{"formula": "SnMnS₃", "sg": "P2₁/m", "xc": "mBEEF", "net magnetic moment μ [μ_B/atom]": 0.61}
{"formula": "SrVF6", "sg": "R-3m", "case": "spins alternating (10-11) planes", "xc": "TASK", "net magnetic moment μ [μ_B/atom]": 0.00}
{"formula": "Pt₄NiCd", "sg": "P4/mmm", "xc": "LDA", "remark": "doubtful", "net magnetic moment μ [μ_B/atom]": 0.21}
{"formula": "BaCoSeSO8", "sg": "Cm", "case": "spins up-up-down", "xc": "PBE0", "net magnetic moment μ [μ_B/atom]": 0.08}
{"formula": "UIr2", "sg": "Fd-3m", "xc": "r²SCAN", "net magnetic moment μ [μ_B/atom]": 0.69}
{"formula": "Mn3NiAl4", "sg": "Fmmm", "xc": "r²SCAN", "net magnetic moment μ [μ_B/atom]": 1.16}
{"formula": "RbLiIrCl₆", "sg": "P312", "case": "fixed CsLiIrCl₆ cell", "xc": "MVS", "net magnetic moment μ [μ_B/atom]": 0.11}
{"formula": "YCoGe", "sg": "P6₃/mmc", "case": "fixed UCoGe cell", "xc": "PBEsol+SOC", "net magnetic moment μ [μ_B/atom]": 0.00}
{"formula": "TiCo₅Pt₄", "sg": "P4/mmm", "case": "fixed TiCo₅Al₄ cell", "xc": "GGA-PBEsol", "net magnetic moment μ [μ_B/atom]": 0.76}
{"formula": "Ca₃FeNb₂O₉", "sg": "P-3m1", "case": "P = 12 GPa", "xc": "LDA", "net magnetic moment μ [μ_B/atom]": 0.00}
{"formula": "Mn₂B₃", "sg": "Cmcm", "case": "spin-polarized, FM", "xc": "HSE06", "net magnetic moment μ [μ_B/atom]": 1.02}
{"formula": "CrSiS₃", "sg": "R-3", "xc": "LDA", "remark": "not the ground state", "net magnetic moment μ [μ_B/atom]": 0.60}